First-principles data

HISS run on a Ga vacancy near the interface of amorphous SiO2 on amorphous InGaZnO4 (model 2), 2.4 Å into the amorphous InGaZnO4 from interface 1 (remark: one site in one model; a metastable level in HSE06; the glass itself may hold the carrier; the defect moves or rebonds away from this site; includes a wider rearrangement of the stack; the same calculation in HSE06 missed its lab check) finished: (-1/-2) charge transition level above the VBM of amorphous InGaZnO4 = 2.95 eV